{"formula": "reaction Ru(dmbd)(CO)2* → Ru(CO)2* + dmbd* on Ru(10-15)", "case": "dmbd: 2,3-dimethylbutadiene", "xc": "r2SCAN+rVV10//rev-vdW-DF2", "remark": "the same calculation in rev-vdW-DF2 missed its lab check; a bond is so stretched that an adsorbate may be little more than its pieces", "E_TS − E_IS, with the adsorbed reactant as initial state [eV]": 0.49}
{"formula": "CHCN* fragmentation step giving CH* + CN* on an W(110) slab", "xc": "r2SCAN+rVV10//rev-vdW-DF2", "remark": "the same calculation in rev-vdW-DF2 missed its lab check", "E_TS − E_IS, with the adsorbed reactant as initial state [eV]": 0.36}
{"formula": "Al(CH3)3Cl* fragmentation step giving Al(CH3)2Cl* + CH3* on an Rh(211) slab", "xc": "rev-vdW-DF2", "remark": "this method missed its lab check; a pose with a barely broken bond is lower", "E_TS − E_IS, with the adsorbed reactant as initial state [eV]": 0.03}
{"formula": "CH3CH2CH2C* → CH3CH2CHC* + H* on Mo(110)", "xc": "r2SCAN+rVV10//rev-vdW-DF2", "remark": "the same calculation in rev-vdW-DF2 missed its lab check", "E_TS − E_IS, with the adsorbed reactant as initial state [eV]": 0.41}
{"formula": "the reaction NH3* → NH2* + H* on Ir(111) precovered with 7.8 F per nm²", "case": "1.03 nm² cell", "xc": "r2SCAN+rVV10//rev-vdW-DF2", "remark": "the same calculation in rev-vdW-DF2 missed its lab check on clean surfaces' barriers", "E_TS − E_IS, with the adsorbed reactant as initial state [eV]": 2.28, "reverse barrier referenced to the products adsorbed separately [eV]": 1.04, "difference in gas-referenced transition-state energy between the covered and clean surfaces (covered − clean) [eV]": -0.66}
{"formula": "splitting of chemisorbed Al(C2H5)Cl into adsorbed Al(C2H5) and a chlorine adatom on Al-terminated θ-CuAl2(001)", "xc": "r2SCAN+rVV10//rev-vdW-DF2", "remark": "the same calculation in rev-vdW-DF2 missed its lab check", "E_TS − E_IS, with the adsorbed reactant as initial state [eV]": 0.56}
{"formula": "decomposition of adsorbed Ta(NH2)Br to adsorbed Ta(NH)Br and adsorbed H on the nitrogen-terminated (10-11) face of ε-TaN", "xc": "rev-vdW-DF2", "remark": "this method missed its lab check", "E_TS − E_IS, with the adsorbed reactant as initial state [eV]": 0.87}
{"formula": "the reaction CH3CHCH* → CH2CHCH* + H* on Si/Ti-terminated C54-TiSi2(131) (axes a < b < c)", "xc": "RPBE//rev-vdW-DF2", "E_TS − E_IS, with the adsorbed reactant as initial state [eV]": 0.37}
{"formula": "surface reaction SiI3N(C(CH3)(NCH3))(CH3)(ads) → Me-amd(ads) + SiI3(ads) on CoSi2(111) (Si termination)", "case": "Me-amd: N,N'-dimethylacetamidinate", "xc": "optB88-vdW//rev-vdW-DF2", "remark": "the same calculation in rev-vdW-DF2 missed its lab check; a lower, chelated state may have been missed; only an estimate, as no saddle converged", "E_TS − E_IS, with the adsorbed reactant as initial state [eV]": 0.55}
{"formula": "the reaction SiN(CH3)2* → N(CH3)2* + Si* on Si-terminated PtSi(011) (axes b < a < c)", "xc": "RPBE//rev-vdW-DF2", "E_TS − E_IS, with the adsorbed reactant as initial state [eV]": 0.15}
{"formula": "*CH3C → *CH2C + *H on the Ni/Si-terminated NiSi(111) facet", "xc": "rev-vdW-DF2", "remark": "this method missed its lab check", "E_TS − E_IS, with the adsorbed reactant as initial state [eV]": 0.89}
{"formula": "dissociation of adsorbed MoO2(NH2)Cl into adsorbed MoO2(NH)Cl and H on Mo/N-terminated β-Mo2N(001)", "xc": "r2SCAN+rVV10//rev-vdW-DF2", "remark": "the same calculation in rev-vdW-DF2 missed its lab check", "E_TS − E_IS, with the adsorbed reactant as initial state [eV]": 1.65}
{"formula": "the reaction ring-C6* → chain-C6* on Ru/Si-terminated CsCl-type RuSi(110)", "case": "chain-C6: a chain of bare carbon atoms, ring-C6: a ring of bare carbon atoms", "xc": "r2SCAN+rVV10//rev-vdW-DF2", "remark": "the same calculation in rev-vdW-DF2 missed its lab check; the surface itself rearranges", "E_TS − E_IS, with the adsorbed reactant as initial state [eV]": 1.51}
{"formula": "the reaction Al(CH3CH(CH3)O)I2* → Al(CH3CH(CH3)O)I* + I* on Al-terminated γ-TiAl(110)", "xc": "RPBE//rev-vdW-DF2", "E_TS − E_IS, with the adsorbed reactant as initial state [eV]": 0.08, "transition-state energy referenced to the vapor-phase reactant [eV]": -1.43}
{"formula": "CHNH(ads) → CNH(ads) + H(ads) on Si-terminated Mo3Si(110)", "xc": "rev-vdW-DF2", "remark": "this method missed its lab check", "E_TS − E_IS, with the adsorbed reactant as initial state [eV]": 1.08}
{"formula": "H transfer from adsorbed CH2CHC to the Mo/Si-terminated tetragonal MoSi2(110) surface to give CHCHC* and H*", "xc": "r2SCAN+rVV10//rev-vdW-DF2", "remark": "the same calculation in rev-vdW-DF2 missed its lab check", "E_TS − E_IS, with the adsorbed reactant as initial state [eV]": 1.00}
{"formula": "PH2* ⟶ PH* + H* at the Si-terminated (011) facet of RhSi (MnP structure type, lattice constants b < a < c)", "xc": "optB88-vdW//rev-vdW-DF2", "remark": "the same calculation in rev-vdW-DF2 missed its lab check", "E_TS − E_IS, with the adsorbed reactant as initial state [eV]": 0.50}
{"formula": "*Al(CH3)I2 → *Al(CH3)I + *I on the Al/Sc-terminated Al3Sc(111) facet", "xc": "r2SCAN+rVV10//rev-vdW-DF2", "remark": "the same calculation in rev-vdW-DF2 missed its lab check", "E_TS − E_IS, with the adsorbed reactant as initial state [eV]": 0.05, "transition-state energy referenced to the vapor-phase reactant [eV]": -2.21}
{"formula": "CH3O* -> HCHO* + H* on IrSi(011) with Si termination, in the b < a < c setting", "xc": "RPBE//rev-vdW-DF2", "E_TS − E_IS, with the adsorbed reactant as initial state [eV]": 1.51}
{"formula": "CH2CH* → CH2C* + H* on Pt(111)", "xc": "optB88-vdW//rev-vdW-DF2", "remark": "the same calculation in rev-vdW-DF2 missed its lab check", "E_TS − E_IS, with the adsorbed reactant as initial state [eV]": 0.60}
{"formula": "the reaction C2H6* → 2 CH3* on Al/Rh-terminated RhAl(110)", "xc": "rev-vdW-DF2", "remark": "this method missed its lab check", "E_TS − E_IS, with the adsorbed reactant as initial state [eV]": 2.38, "transition-state energy referenced to the vapor-phase reactant [eV]": 2.13}
{"formula": "*CH3CHCH → *CH2CHCH + *H on the Al/Co-terminated CoAl(110) facet", "xc": "r2SCAN+rVV10//rev-vdW-DF2", "remark": "the same calculation in rev-vdW-DF2 missed its lab check; the energy of spin polarization is rev-vdW-DF2's; the slab's lower magnetic state isn't used", "E_TS − E_IS, with the adsorbed reactant as initial state [eV]": 0.93}
{"formula": "TiN(100), N/Ti-terminated: cyclo[CH2CH2CH2CH2CH2CH2]* → cyclo[CH2CH2CH2CH2CH2CH]* + H*", "xc": "r2SCAN+rVV10//rev-vdW-DF2", "remark": "the same calculation in rev-vdW-DF2 missed its lab check", "E_TS − E_IS, with the adsorbed reactant as initial state [eV]": 1.46, "transition-state energy referenced to the vapor-phase reactant [eV]": 0.89}
{"formula": "NO* dissociation to N* and O* on the Ni(111) surface", "xc": "optB88-vdW//rev-vdW-DF2", "remark": "the same calculation in rev-vdW-DF2 missed its lab check", "E_TS − E_IS, with the adsorbed reactant as initial state [eV]": 1.30}